tetragonal ZrMoAl₆ in P4/mmm, #123, neutral oxygen in an interstitial position, supercell of 32 atoms
functional: PBEsol
mean density of states in a window of roughly ±0.4 eV centred on E_F: 0.392 states/eV per atom

orthorhombic La₅Pd₂Al in Fmmm, #69, aluminum-site tin, substitution level 1/4
functional: r2SCAN
mean density of states in a window of roughly ±0.4 eV centred on E_F: 1.078 states/eV per atom

TaIrAl2 in P4/mmm, Zn substituting for Al, 1 in 16
functional: HSE06
mean density of states in a window of roughly ±0.4 eV centred on E_F: 0.192 states/eV per atom

cubic BaF2 in Fm-3m, neutral Ba interstitial, 24-atom cell, Ba-rich
functional: PET-OMat-S+D3(BJ) (machine-learned potential)
ΔE_f: 3.32 eV